First-principles data

crystal	symmetry	method	remark	formation energy referenced to the I4/mmm phases of Pb₃S₂Se and Sn₃S₂Se [meV/atom]
Sn₂PbS₂Se	No. 63	r²SCAN+rVV10	doubtful: the cell and its end members may not have kept one structure	-0.005